Compound & Symmetry & System & Method & Density of states N(E) averaged over approximately EF ± 0.2 eV [states/eV per atom] & Spin polarization around the Fermi energy [%] & Maximum atom-resolved spin moment [Bohr magnetons] \\
\hline
(10-10) FeCo3Pd2 surface & P-3m1 & t_film = 9.0 Å & PBEsol & 1.080 & -67.75 & 2.714 \\